Computed values

crystal & space group & system & method & remark & result \\
\hline
Hf$_{3}$P$_{4}$ & I$\bar{4}$3d, No. 220 & - & PBEsol & - & ν$_{VRH}$ 0.253; longitudinal wave speed c$_{L}$ in a polycrystal 5.291 km/s; v$_{t}$ (polycrystal) 3.042 km/s; Debye temperature from elastic constants 394.5 K \\
MoNi$_{2}$Pt$_{2}$ & C2/m, No. 12 & - & HSE06 & - & computed VBM–CBM gap 0.0 eV \\
CsGaHSb & P3m1, No. 156 & - & r2SCAN+D3(BJ) & doubtful: it includes the strain energy of another functional's geometry & formation energy from the elements -0.4 eV atom⁻¹ \\
In$_{5}$Sr & P6/mmm, No. 191 & - & AM05 & doubtful: it includes the strain energy of another functional's geometry & formation energy from the elements -0.2 eV atom⁻¹ \\
Hg$_{7}$S$_{5}$SeTe & R3m, No. 160 & - & MACE-MPA-0 (machine-learned potential) & without LO-TO splitting & highest optical phonon frequency at Γ 203 1/cm \\
LaNiRu & Imma, No. 74 & - & PET-OMat-S (machine-learned potential) & - & G$_{VRH}$ 33.19 GPa; VRH Young's modulus 90.85 GPa; ν$_{VRH}$ 0.369; longitudinal wave speed c$_{L}$ in a polycrystal 4.141 km/s; v$_{t}$ (polycrystal) 1.889 km/s; Debye temperature from elastic constants 242.9 K \\
Cs2AlH5 & P4/mmm & - & HSE12 & - & minimum optical phonon frequency ω$_{min}$ at the Γ point (imaginary modes negative) 44.37 1/cm \\
Nb$_{7}$Ti & P4/mmm, No. 123 & - & SevenNet-l3i5 (machine-learned potential) & - & formation energy from the elements 0.0 eV atom⁻¹ \\
B3AlP3As & Amm2 & at 1.5 GPa & WC & - & V/N 14 Å^3/atom \\
F$_{6}$VZn & R$\bar{3}$m, No. 166 & - & WC & - & N(E) within ~0.2 eV of E$_{F}$ 0.566 states/eV per atom; spin polarization P close to the Fermi level 98.87 %; largest atomic spin magnetic moment 0.887 μ_B \\
AlAsIn$_{3}$N$_{3}$ & Cm, No. 8 & - & HSE06 & - & computed smallest direct gap 0.725 eV \\
ordered In$_{0.5}$Ga$_{0.5}$AsO$_{4}$ & P$\bar{1}$, No. 2 & on the lattice of InGaSb2O8 & PBEsol & without LO-TO splitting & highest optical phonon frequency at Γ 629 1/cm \\
Ge$_{5}$PbSi$_{2}$ & Pmm2, No. 25 & - & HISS & - & V/N 23 Å^3/atom \\
Ca3STe2 & P-3m1 & - & PBEsol & - & computed VBM–CBM gap 1.2 eV \\
NaRbKAs & F-43m & - & AM05 & - & minimum optical phonon frequency ω$_{min}$ at the Γ point (imaginary modes negative) 18.10 1/cm \\
Al$_{2}$Nb$_{3}$ & P4/mbm, No. 127 & - & r²SCAN & - & bulk modulus 165 GPa \\